DFT results

SrRh2Zn2 (I4/mmm) by SOGGA11 -> density of states within about 0.4 eV of the Fermi level 0.602 states/eV per atom
Au3Cu2Zn3 (P-62m), Ga substituting for Au, 1 in 9 by rev-vdW-DF2 -> density of states within about 0.4 eV of the Fermi level 0.280 states/eV per atom